Computed values

(100) CaPd2GaGe surface (#129), 4.2 Å thick layer
functional: DFT-PBEsol
surface energy γ: 1.1 J/m^2

(110) PtCuAl surface (#216), 6.1 Å thick layer
functional: DFT-PBEsol
density of electronic states g(E) within roughly 0.2 eV on either side of the Fermi level: 0.315 states/eV per atom

HfRhAs (Pnma), neutral As vacancy, 24-atom cell, from the pure elements
functional: r2SCAN+D3(BJ)
defect formation energy: 3.4 eV

ordered Sn0.25Si0.75 (#115), neutral Si vacancy (VSi) (next to 2 Si and 2 Sn), 32-atom simulation cell, Si-rich chemical potentials
functional: DFT-r2SCAN
defect formation energy: 2.0 eV